Calculated properties

Crystal; Space group; Theory; Remark; Hole conductivity effective mass (directional harmonic mean) [mₑ]
AlGaO3; Cm; DFT-PBE; doubtful; 3.072